Calculated properties

* Cr4IrCoSi2 [P-4m2]: SevenNet-l3i5 (machine-learned potential) C44 130.1 GPa, Poisson's ratio νH in the Hill approximation 0.370, longitudinal wave velocity of the polycrystalline aggregate 6.333 km s⁻¹, polycrystalline shear wave velocity 2.878 km s⁻¹, Debye temperature from elastic wave velocities 422.8 K
* PbCd2Te3 [C2/c, #15]: PET-OMAD-S (machine-learned potential) lowest Γ-point phonon frequency excluding acoustic modes (imaginary reported as negative) 32.60 cm^-1
* L12 PdCu3 [Pm-3m], +2% uniaxial strain along [001], other dimensions held: LDA (VWN) DOS within ~0.2 eV of EF 0.395 states/eV per atom, average electron speed at the Fermi level 6.718 10⁵ m/s
* KMoOsO6 [P-31m]: DFT (r2SCAN) (remark: doubtful) relative energy vs. P312 ordering 13.96 meV/atom
* Zr2PbP [P63/mmc], -1.5% biaxial strain in the (10-10) plane: DFT (r2SCAN) average volume per atom 21.7 Å^3/atom
* SrAuO2 [Cmmm, #65]: DFT (r2SCAN) ΔEf -1.64 eV atom⁻¹
* Ni3AgIn5 [I-4m2, #119]: PET-OMat-S (machine-learned potential) average volume per atom 19.7 Å^3/atom
* ScAlBr6 [Fm-3m, #225]: hybrid DFT (HSE06) electron effective mass m* 0.48 m_0
* MgYAg2 [P4/mmm, #123]: DFT-PBEsol compression modulus 70 GPa
* Mg3MnO4 [Pmmm, #47]: SCAN+rVV10 maximum site-projected spin moment 4.451 μB
* Fe6Co2MnNi [P4mm]: DFT-PBEsol calculated density 8.597 g/cm^3, average nearest-neighbor distance 2.414 Å, cell parameter a 2.796 Å, cell length c 14.00 Å, Mn-site bond length averaged over the 12 nearest neighbours 2.533 Å
* LiSr2AuO4 [P4/mmm, #123], +2% biaxial strain in the (001) plane: hybrid DFT (HSE06) theoretical minimum vertical band gap 2.951 eV, hole conductivity effective mass (directional harmonic mean) 1.377 m_0, E_strain 8.958 meV/atom, ⟨σ∥⟩ (tension positive) 5.226 GPa
* Zr2S3Se [Fmm2]: r²SCAN+D3(BJ) DOS within ~0.2 eV of EF 0.353 states/eV per atom, Voigt–Reuss–Hill shear modulus 29.04 GPa, aggregate Young's modulus Y (VRH) 79.58 GPa, Poisson's ratio νH in the Hill approximation 0.370, longitudinal wave velocity of the polycrystalline aggregate 5.158 km s⁻¹, polycrystalline shear wave velocity 2.343 km s⁻¹
* TaWIrNi5 [Amm2]: DFT (r2SCAN) calculated density 14.28 g/cm^3, average nearest-neighbor distance 2.525 Å, cell parameter a 4.262 Å, lattice constant b 5.184 Å, cell length c 8.950 Å, Ni-site bond length averaged over the 12 nearest neighbours 2.591 Å
* Pb2Cr3As2O2 [I-4m2, #119]: hybrid DFT (HSE06) total magnetic moment per atom 0.38 Bohr magnetons per atom
* Pb3SiO5 [I4/mcm]: hybrid DFT (HSE06) ΔEf -1.62 eV atom⁻¹